formula & case & theory & net spin on all the Ba atoms [electrons] & net spin on all the Hf atoms [electrons] & net spin on all the O atoms [electrons] & net spin on all the Sn atoms [electrons] \\
\hline
baddeleyite-type hafnium(IV) oxide & defect pair of a tin-on-hafnium substitution and a barium-on-hafnium substitution, -1 charge state, S = 1/2, symmetry close to C1 & HSE06 & 0.02 & -0.02 & 1.01 & 0.00 \\